We ran r2SCAN+U on BaTi$_{8}$O$_{16}$ [C2/c] and found that its effective hole mass parallel to b is 28 mₑ. When KClO$_{2}$ [Cmcm] is calculated with DFT (r2SCAN), the a-axis hole effective mass is 1.7 mₑ, the effective hole mass parallel to b is 1.9 mₑ and the m$_{h}$* along c is 2.2 mₑ. We ran DFT (r2SCAN) on BaSrLaBiO$_{6}$ [P222] and found that its a-axis hole effective mass is 4.2 mₑ, its effective hole mass parallel to b is 4.7 mₑ and its m$_{h}$* along c is 6.9 mₑ. We ran r2SCAN+rVV10 on Cs$_{2}$B$_{12}$I$_{12}$ [R-3] and found that its hole effective mass in the ab plane is 3.5 mₑ. When Cs$_{2}$BaPu$_{2}$O$_{7}$ [I4/mmm] is calculated with DFT (r2SCAN), the hole effective mass in the ab plane is 6.5 mₑ. We ran r2SCAN+rVV10 on BaZnOTe [P6$_{3}$mc] and found that its hole effective mass in the ab plane is 0.49 mₑ and its m$_{h}$* along c is 2.2 mₑ. We ran DFT (r2SCAN) on M-type GdTaO4 [C2/c] and found that its m* of holes at 7° from the normal to (001) is 1.2 mₑ, its m* of holes at 7° from the a-axis is 3.1 mₑ and its effective hole mass parallel to b is 6.3 mₑ. We ran r2SCAN+rVV10 on Tl$_{2}$PbIn$_{2}$Cl$_{6}$ [C2/m] and found that its effective hole mass parallel to b is 0.86 mₑ, its m* of holes at 19° from the a-axis is 0.99 mₑ and its m* of holes at 19° from the normal to (001) is 9.5 mₑ. We ran r2SCAN+rVV10 on AlTe [P-6m2] and found that its hole effective mass in the ab plane is 1.4 mₑ and its m$_{h}$* along c is 0.17 mₑ. When K$_{3}$SmTm$_{2}$S$_{6}$ [C2/m] is calculated with r2SCAN+rVV10, the a-axis hole effective mass is 0.62 mₑ, the effective hole mass parallel to b is 0.62 mₑ and the effective mass of holes along c* is 3.8 mₑ. When Li3CrO4 [P212121] is calculated with r2SCAN+U, the a-axis hole effective mass is 5.1 mₑ and the m$_{h}$* along c is 38 mₑ. When BaAg$_{2}$SnSe$_{3}$S [P1] is calculated with r2SCAN+rVV10, the hole mass along an axis tilted 13° from [101] is 0.30 mₑ, the hole mass along an axis tilted 14° from [011] is 0.36 mₑ and the hole mass along an axis tilted 4° from [110] is 0.74 mₑ. When Cs$_{2}$CoRhS$_{4}$ [Fddd] is calculated with r2SCAN+rVV10, the a-axis hole effective mass is 0.40 mₑ, the m$_{h}$* along c is 16 mₑ and the effective hole mass parallel to b is 41 mₑ. When K$_{3}$PaSe$_{8}$ [I-42m] is calculated with r2SCAN+rVV10, the hole effective mass in the ab plane is 1.4 mₑ and the m$_{h}$* along c is 0.86 mₑ. We ran r2SCAN+rVV10 on K$_{2}$HoScTe$_{4}$ [P2/m] and found that its a-axis hole effective mass is 0.33 mₑ, its effective hole mass parallel to b is 0.34 mₑ and its effective mass of holes along c* is 2.4 mₑ. When NiCo(TeO3)2 [C2] is calculated with r2SCAN+U, the m* of holes at 9° from the normal to (001) is 1.4 mₑ, the effective hole mass parallel to b is 3.7 mₑ and the m* of holes at 9° from the a-axis is 5.5 mₑ. When Cr$_{2}$OSe [P2$_{1}$/m] is calculated with DFT (r2SCAN), the hole effective mass at 15° from the a* axis is 1.3 mₑ, the effective hole mass parallel to b is 1.6 mₑ and the m* of holes at 15° from the c-axis is 2.2 mₑ. When SrZn(SO4)2 [R-3] is calculated with DFT (r2SCAN), the hole effective mass in the ab plane is 2.9 mₑ and the m$_{h}$* along c is 39 mₑ. We ran DFT (r2SCAN) on Tl$_{2}$Cu$_{2}$HfS$_{4}$ [C2/m] and found that its effective hole mass parallel to b is 0.48 mₑ, its a-axis hole effective mass is 1.7 mₑ and its effective mass of holes along c* is 46 mₑ. We ran DFT (r2SCAN) on Tl$_{3}$PuF$_{7}$ [Cm] and found that its m$_{h}$* along c is 14 mₑ, its effective hole mass parallel to b is 16 mₑ and its m$_{h}$* normal to the bc plane is 30 mₑ. We ran r2SCAN+rVV10 on C$_{8}$H$_{7}$FO$_{2}$ [P2$_{1}$/c] and found that its m* of holes at 2° from the a-axis is 1.0 mₑ, its m* of holes at 2° from the normal to (001) is 4.9 mₑ and its effective hole mass parallel to b is 22 mₑ. When Ba$_{2}$V$_{5}$O$_{8}$(PO$_{4}$)$_{4}$ [Cm] is calculated with r2SCAN+U, the m* of holes at 7° from the c-axis is 1.8 mₑ and the hole effective mass at 7° from the a* axis is 7.4 mₑ. We ran DFT (r2SCAN) on CaCuP2O7 [P21/c] and found that its a-axis hole effective mass is 2.0 mₑ. We ran r2SCAN+rVV10 on CdAlBiTe [R3m] and found that its hole effective mass in the ab plane is 0.26 mₑ and its m$_{h}$* along c is 1.3 mₑ.